DD-r2SCAN gives a Re<sub>Si</sub> center in 4H-SiC (lowest formation energy configuration for each q) (remark: not checked against measurements) a lowest principal value of the elastic dipole (positive if it expands the crystal) (charge 0) of 8.6 eV, a middle principal value of the elastic dipole (positive if it expands the crystal) (charge 0) of 9.6 eV and a highest principal value of the elastic dipole (positive if it expands the crystal) (charge 0) of 11.7 eV.

r2SCAN ΔSCF on HSE06 geometries gives an O atom (bonded to 2 Si at 1.60 to 1.61 Å with an angle of 164°; 3.5 Å from the defect's centre; 0.6 Å into the amorphous Si4O5N2 from the interface) at a Si dangling bond (backed by three Si, a model of the Pb1 centre) with added SH (charge 0; 0.4 Å into the Si from the interface) in a stack of Si<sub>4</sub>O<sub>5</sub>N<sub>2</sub> layer on the (001) surface of silicon (remark: atoms' shifts narrowly missed their lab check; one small model of the interface) a core-level O 1s binding-energy shift (relative to the mean line inside the amorphous Si4O5N2 without the defect) of -0.54 eV.

PBEsol ΔSCF on r2SCAN+rVV10 geometries predicts that a surface Ga atom (bonded to 3 N, and to C of the adsorbate; 0.2 Å above the adsorbate-free surface's top heavy atom) beside reacted Pt(MeCp)Me3 (split into C8H13Pt (on Ga and N) and CH3 (on Ga)) on bare GaN(10-10) surface (coverage = 1.01/nm2) (remark: its lab check passed, but had no case like this; its calibration, in a metal, may not carry over; other products may be lower) has a core-level Ga 2p3/2 binding energy (from the vacuum level of the adsorbate-free surface, calibrated to one measured line) of 1121.43 eV.

r2SCAN+rVV10 on rescaled rev-vdW-DF2 geometries gives an interstitial O atom beneath the Ru(10-10) surface (3 O* per cell, areal density 4.3 nm⁻², weakest-binding one moved to its minimum-energy site in the first 2.15 Å under the surface, other O* staying adsorbed) (remark: the same calculation in rev-vdW-DF2 missed its lab check on pure metals) an energy relative to O on the surface of 3.37 eV.

ωB97X-D3(BJ) predicts that gaseous TaCl3(OiPr)2⁺ (doublet, cation of: trichlorodiisopropoxotantalum) has a smallest Cl-Ta-O angle of 92 degrees, a largest Cl-Ta-O angle of 141 degrees and a O-Ta-O angle of 107 degrees.

r²SCAN predicts that an In atom (bonded to 5 O; 3.12 Å from the defect) at interstitial H (charge -1; as a hydroxyl; nearest metals Zn at 2.5 Å, Zn at 2.5 Å, In at 2.7 Å, In at 2.9 Å and Zn at 3.0 Å) in a-In-Zn-O (cation ratio In:Zn = 1:2) (remark: such values missed their lab check, which had only other elements; a learned potential made the glass; it may ionize in a larger cell; metals trap two of the electrons, and in HSE06 such forms are almost never as stable as charge +1; includes a lasting rearrangement of the glass) has a quadrupole coupling C_Q of ¹¹⁵In of -115 MHz and a field-gradient asymmetry η of 0.59.

r2SCAN+rVV10 gives an α-In2Se3-type monolayer of Ga2Se2Te (Se-Ga-Se-Ga-Te from the bottom) (the polar form is the one with its fourfold metal below, lowest form kept from a search in a 1×2 cell, on the polar form's lattice, space group Pm) (remark: not checked against measurements; the gap closes away from the polar form, so it's sensitive to the k-mesh; only roughly relaxed, and may have returned to the polar or another known form) an energy relative to the polar form of -84.00 meV per 5-atom cell.

ωB97M-V/C-PCM//B3LYP-D4 with no outer waters predicts that the ligand exchange reaction [Cd(C<sub>2</sub>H<sub>3</sub>N<sub>3</sub>)(H<sub>2</sub>O)<sub>5</sub>]²⁺ + C<sub>2</sub>H<sub>3</sub>N<sub>3</sub> → [Cd(C<sub>2</sub>H<sub>3</sub>N<sub>3</sub>)<sub>2</sub>(H<sub>2</sub>O)<sub>4</sub>]²⁺ + H<sub>2</sub>O in water (ligand, in any protonation state: 1,2,4-triazole) (remark: the same calculation in ωB97M-V/SMD missed its lab check) has a log10 of the binding constant at 25 °C of 1.6.

PBEsol + non-self-consistent spin-orbit coupling on rescaled r2SCAN geometries predicts that a free-standing 1.07 nm thick (11-20) film of Al3Ir [P63/mmc] (5 atomic layers, 300 K, current along [1-100]) (remark: not checked against measurements) has a ballistic conductance per width of 4.60 G₀/nm, a ballistic conductance per cross-sectional area of 0.334 ×10¹⁵ S/m², a ratio to the bulk's ballistic conductance per area of 1.28 and a ratio to the bulk's conductivity (at the same constant relaxation time) of 1.12.

HSE06 on r2SCAN geometries predicts that an O atom (bonded to 3 In and 1 Ga; 2.71 Å from the defect) at an O vacancy with one H 6.8 Å away (charge +1; as H on metal; the missing O was bonded to 2 In, 1 Ga and 1 Zn; the metals nearest to the vacant site are Zn at 1.9 Å, In at 1.9 Å, Ga at 2.3 Å, In at 2.5 Å and In at 3.4 Å) in amorphous indium gallium zinc oxide with an atomic ratio of In:Ga:Zn = 3:2:1 (remark: such values missed their lab check; a learned potential made the glass; includes a lasting rearrangement of the glass) has a quadrupole coupling C_Q of ¹⁷O of -1.67 MHz.

r2SCAN+rVV10 gives (0001)-oriented AlN with OH (θ = 0.75) and H<sub>2</sub>O (θ = 0.25) preadsorbed on separate top Al atoms, plus HF adsorbed at an areal density of 1.0 × 10¹⁴ cm⁻² (simulation cell with a 1.00 nm² cross-section parallel to the surface) (remark: a rebuilt layer, which a real surface needn't reach; from a provisional projection; the polar slab has an unscreened field; the starting surface has a lower form) a mean F-Al ICOHP (added F bonded to 1 Al) of -7.39 eV and a mean F-Al bond order ICOBI (added F bonded to 1 Al) of 0.61.

HSE06 gives the (V<sub>O</sub>–V<sub>Zr</sub>) defect complex in hafnium zirconium oxide HfZrO<sub>4</sub> [Pc] (O site, CN = 1 Hf + 2 Zr, ⟨d⟩ = 2.11 Å, M = 1 μB (q = +1) and 0 μB (q = 0), metastable geometry for q = +1) (remark: the carrier changes its orbital on the way; the host also self-traps holes; from an extrapolated curve; such barriers missed their lab check, and real ones can be far lower) a classical capture barrier from the configuration-coordinate curves (hole capture at charge 0) of 0.02 eV.